compound & space group & case & method & remark & highest optical phonon frequency at Γ [1/cm] \\
\hline
O5 Ta2 & Cmmm, orthorhombic & at 9 GPa & optPBE-vdW & without LO-TO splitting & 899 \\